Calculated properties

With ωB97M-V/SMD//B3LYP-D4, we obtain for OH⁻-induced splitting of the Ta–N bond in the oxidized tantalum nitride surface model TaO(OH)2-NHTaO(OH)2 under aqueous conditions (3 more waters included explicitly, 1 mol dm⁻³ etchant, proceeds by hydrolysis) (remark: this method missed its lab check; the metal has fewer neighbors than in many solids, so may react far more easily than its film; the metal may hold too few waters; ωB97M-V's barriers on metals are below measured ones; forms with a further bridge, which can be much lower, were left out) a Gibbs energy barrier at 25 °C (largest rise from the reactants or any minimum reached first) of 35.0 kJ/mol and a log10 of the Eyring rate per bond in s⁻¹ (25 °C, 1 mol/L of etchant) of 6.7.

With ωB97M-V/SMD//B3LYP-D4, we obtain for the acid hydrolysis of the Si–C bond in Si(OH)F2-CH2SiH3 (a cluster model of SiC or SiCO) by H3O⁺ in aqueous solution (3 additional explicit H₂O, etchant at 1 mol L⁻¹, associative reaction path) (remark: this method missed its lab check; probably too high, as the hydronium must stay beside the bond) a Gibbs energy barrier at 25 °C (largest rise from the reactants or any minimum reached first) of 188.3 kJ/mol, a log10 of the Eyring rate per bond in s⁻¹ (25 °C, 1 mol/L of etchant) of -20.2 and a log10 of the second-order Eyring rate constant per bond in L mol⁻¹ s⁻¹ (25 °C, dilute limit) of -20.2.

With ωB97M-V/SMD//B3LYP-D4, we obtain for the aqueous cleavage of the Si-O bond of Si(NH2)3-OSiH3 (a cluster model of silicon oxynitride) by OH⁻ (3 further explicit waters, etchant at 1 mol/L, associative path) (remark: this method missed its lab check) a Gibbs energy barrier at 25 °C (largest rise from the reactants or any minimum reached first) of 66.7 kJ/mol, a log10 of the Eyring rate per bond in s⁻¹ (25 °C, 1 mol/L of etchant) of 1.1 and a log10 of the second-order Eyring rate constant per bond in L mol⁻¹ s⁻¹ (25 °C, dilute limit) of 1.1.

Calculations on the aqueous cleavage of the Si-Ge bond of Si(OSiH3)3-GeH3 (a cluster model of SiGe under its native oxide) by water (microsolvated by 3 additional waters, in pure water, direct adduct-free channel, not the lowest channel located) with PBE0-D3(BJ)/SMD//B3LYP-D4 (remark: this method missed its lab check; ωB97M-V's barriers for Ge and SiGe are far above those from measured etch rates) yield a Gibbs energy barrier at 25 °C (largest rise from the reactants or any minimum reached first) of 98.0 kJ/mol.

With r2SCAN-D4/SMD//B3LYP-D4, we obtain for the Si–N bond-breaking step in wet etching of silicon nitride by aqueous HF (Si(NH2)-NH at one corner of a Si4(NH)6 cage cluster, H at the others) (3 more waters included explicitly, 1 mol dm⁻³ etchant, proceeds directly with no adduct) (remark: this method missed its lab check; ωB97M-V's Si-N barriers are far below those from measured etch rates) a Gibbs energy barrier at 25 °C (largest rise from the reactants or any minimum reached first) of 9.3 kJ/mol and a log10 of the Eyring rate per bond in s⁻¹ (25 °C, 1 mol/L of etchant) of 11.2.

With ωB97M-V/C-PCM//B3LYP-D4, we obtain for Si–N bond cleavage by HF2⁻ at Si(OH)2-NH in the Si(OH)2NH(SiH2NH)3 ring (silicon nitride cluster model) in aqueous solution (3 additional explicit H₂O, etchant at 1 mol L⁻¹, associative reaction path) (remark: this method missed its lab check; ωB97M-V's Si-N barriers are far below those from measured etch rates) a Gibbs energy barrier at 25 °C (largest rise from the reactants or any minimum reached first) of 47.5 kJ/mol and a log10 of the Eyring rate per bond in s⁻¹ (25 °C, 1 mol/L of etchant) of 4.5.

With ωB97M-V/SMD//B3LYP-D4, we obtain for the aqueous cleavage of the Ge-Si bond of GeH(GeH3)2-SiH3 (a cluster model of SiGe) by HF (3 further explicit waters, etchant at 1 mol/L, direct path with no adduct) (remark: this method missed its lab check; ωB97M-V's barriers for Ge and SiGe are far above those from measured etch rates) a Gibbs energy barrier at 25 °C (largest rise from the reactants or any minimum reached first) of 198.5 kJ/mol, a log10 of the Eyring rate per bond in s⁻¹ (25 °C, 1 mol/L of etchant) of -22.0 and a log10 of the second-order Eyring rate constant per bond in L mol⁻¹ s⁻¹ (25 °C, dilute limit) of -22.0.

Calculations on aqueous Si-N bond rupture in the Si(OSiH3)3-NHSiH3 cluster model of Si oxynitride with H3PO4 as the etching species (3 additional explicit H₂O, etchant at 1 mol L⁻¹, associative reaction path) with ωB97M-V/SMD//B3LYP-D4 (remark: this method missed its lab check; ωB97M-V's Si-N barriers are far below those from measured etch rates) yield a Gibbs energy barrier at 25 °C (largest rise from the reactants or any minimum reached first) of 56.5 kJ/mol, a log10 of the Eyring rate per bond in s⁻¹ (25 °C, 1 mol/L of etchant) of 2.9 and a log10 of the second-order Eyring rate constant per bond in L mol⁻¹ s⁻¹ (25 °C, dilute limit) of 2.9.